Computed values

When the reaction Rh(EtCp)(chd)* → Rh(chd)* + (EtCp)* on Rh(111) precovered with 5.7 NH per nm² (1.57 nm² cell, chd: 1,3-cyclohexadiene) is calculated with r2SCAN+rVV10//rev-vdW-DF2 (remark: the same calculation in rev-vdW-DF2 missed its lab check on clean surfaces' barriers; DFT didn't follow the whole path; the slab's lower magnetic state isn't used), the activation energy from the adsorbed reactant is 1.99 eV and the apparent activation energy relative to the gas-phase reactant is 0.75 eV.
We ran RPBE//rev-vdW-DF2 on the reaction AlH3(N(CH3)3)* → AlH3* + N(CH3)3* on Al-terminated RuAl(100) precovered with 2.5 (EtCp) per nm² (1.61 nm² cell) (remark: the layer rearranges into a higher form than its reference, and a lower one may exist; the barrier may be too high, as the path starts above the reactants' lowest state; the search may have missed a lower arrangement of the layer; only an estimate, as no saddle converged; the reactant is unbound in this method, so this means little) and found that its activation energy from the adsorbed reactant is 0.24 eV.
When Si<sub>2</sub>H<sub>6</sub>* dissociation into SiH<sub>3</sub>SiH<sub>2</sub>* and H* on the Si-terminated (112) surface of tetragonal MoSi<sub>2</sub> with 5.6 preadsorbed I atoms per nm² (1.24 nm² cell) is calculated with r2SCAN+rVV10//rev-vdW-DF2 (remark: the same calculation in rev-vdW-DF2 missed its lab check on clean surfaces' barriers; the surface itself rearranges; the barrier may be far too high, as the path may not begin at the reactant's lowest pose; the layer rearranges into a higher form than its reference, and a lower one may exist; the search may have missed a lower arrangement of the layer), the activation energy from the adsorbed reactant is 0.70 eV.
When the dissociation of adsorbed CH<sub>3</sub>CH<sub>2</sub>OH into adsorbed CH<sub>3</sub>CH<sub>2</sub>O and H on Mo(110) with 1.7 preadsorbed ethylbenzene molecules per nm² (1.75 nm² cell, PhEt: ethylbenzene) is calculated with RPBE//rev-vdW-DF2 (remark: the search may have missed a lower arrangement of the layer; the reactant is unbound in this method, so this means little), the activation energy from the adsorbed reactant is 0.33 eV.
We ran RPBE//rev-vdW-DF2 on PH* → H* + P* on Co/Si-terminated CoSi<sub>2</sub>(110) and found that its activation energy from the adsorbed reactant is 0.24 eV.
When the Ir(100) surface reaction Ir(cod)* → Ir(cyclo[CCH<sub>2</sub>CH<sub>2</sub>CHCHCH<sub>2</sub>CH<sub>2</sub>CH])* + H* (cod: 1,5-cyclooctadiene) is calculated with optB88-vdW//rev-vdW-DF2 (remark: the same calculation in rev-vdW-DF2 missed its lab check), the activation energy from the adsorbed reactant is 0.70 eV.
We ran RPBE//rev-vdW-DF2 on the reaction Si<sub>2</sub>Cl<sub>6</sub>* → SiCl<sub>2</sub>SiCl<sub>3</sub>* + Cl* on Si-terminated IrSi(011) (axes b < a < c) precovered with 7.6 Si per nm² (1.57 nm² cell) (remark: the reactant is unbound in this method, so this means little) and found that its activation energy from the adsorbed reactant is 0.63 eV.
We ran RPBE//rev-vdW-DF2 on the reaction HfH(cyclo[CCHCHCHCH])Cp(NH)* → HfH(cyclo[CCHCHCHCH])(NH)* + (Cp)* on Hf/N-terminated HfN(100) (remark: the saddle has no imaginary mode on a rigid slab; the barrier may be too low, as DFT didn't follow the whole path) and found that its activation energy from the adsorbed reactant is 1.13 eV.
We ran r2SCAN+rVV10//rev-vdW-DF2 on the reaction Al(C2H5)2(Cp)* → Al(C2H5)(Cp)* + C2H5* on Al/Cu-terminated θ-CuAl2(101) (remark: the same calculation in rev-vdW-DF2 missed its lab check) and found that its activation energy from the adsorbed reactant is 0.39 eV and its apparent activation energy relative to the gas-phase reactant is -1.16 eV.
When the reaction SiH3Cl* → SiH2Cl* + H* on Si-terminated C54-TiSi2(111) precovered with 10.3 CH3 per nm² (1.36 nm² cell) is calculated with r2SCAN+rVV10//rev-vdW-DF2 (remark: the same calculation in rev-vdW-DF2 missed its lab check on clean surfaces' barriers; the surface itself rearranges; the layer rearranges into a lower form than its reference; the layer has a lower arrangement that the search missed; counts from the reactant's rearranged layer; the top may be too high, as its layer is in a higher form than the reactant's; may include a further rebuilding of the surface; the barrier may be too low, as DFT didn't follow the whole path), the activation energy from the adsorbed reactant is 1.96 eV.
We ran optB88-vdW//rev-vdW-DF2 on the reaction HCOOH* → CHOH* + O* on Ru(0001) precovered with 1.3 dmbd per nm² (1.59 nm² cell, dmbd: 2,3-dimethylbutadiene) (remark: the same calculation in rev-vdW-DF2 missed its lab check on clean surfaces' barriers) and found that its activation energy from the adsorbed reactant is 0.53 eV.
When the formation of SiHI<sub>2</sub>* and H* from SiH<sub>2</sub>I<sub>2</sub>* on the Ni/Si-terminated NiSi(111) slab with I preadsorbed at an areal density of 5.2 nm⁻² (1.16 nm² cell) is calculated with RPBE//rev-vdW-DF2 (remark: it may split as it lands; the layer rearranges into a higher form than its reference, and a lower one may exist; the reactant is unbound in this method, so this means little), the activation energy from the adsorbed reactant is 1.68 eV.
When the CH<sub>4</sub>* → CH<sub>3</sub>* + H* step on NiSi<sub>2</sub>(111) with Si termination and 5.2 CH<sub>3</sub> per nm² preadsorbed (1.15 nm² cell) is calculated with optB88-vdW//rev-vdW-DF2 (remark: the same calculation in rev-vdW-DF2 missed its lab check on clean surfaces' barriers), the activation energy from the adsorbed reactant is 1.83 eV, the reverse barrier height, E<sub>b</sub>,rev, from products at infinite separation on the surface is 1.90 eV, the apparent activation energy relative to the gas-phase reactant is 1.62 eV and the difference in gas-referenced transition-state energy between the covered and clean surfaces (covered − clean) is 0.06 eV.
We ran RPBE//rev-vdW-DF2 on dissociation of adsorbed CH<sub>3</sub>CHCH<sub>2</sub> into CH<sub>3</sub>CCH<sub>2</sub>* and H* on Al-terminated Ni<sub>2</sub>Al<sub>3</sub>(10-11) and found that its activation energy from the adsorbed reactant is 1.31 eV and its apparent activation energy relative to the gas-phase reactant is 0.37 eV.
We ran optB88-vdW//rev-vdW-DF2 on the reaction Si2Cl6* → SiCl2SiCl3* + Cl* on Ni-terminated δ-Ni2Si(100) (axes b < a < c) precovered with 22.9 Ni per nm² (1.05 nm² cell) (remark: the same calculation in rev-vdW-DF2 missed its lab check on clean surfaces' barriers; the saddle is mainly another motion than the bond's breaking) and found that its activation energy from the adsorbed reactant is 0.05 eV and its apparent activation energy relative to the gas-phase reactant is -1.26 eV.
We ran optB88-vdW//rev-vdW-DF2 on the reaction Zr(cyclo[C(CH2)CHCHCHCH])(CH3O)(MeCp)(CH3)* → Zr(CH3O)(MeCp)(CH3)* + cyclo[C(CH2)CHCHCHCH]* on Al-terminated D023-ZrAl3(110) (remark: the same calculation in rev-vdW-DF2 missed its lab check; the saddle is mainly another motion than the bond's breaking) and found that its activation energy from the adsorbed reactant is 1.27 eV.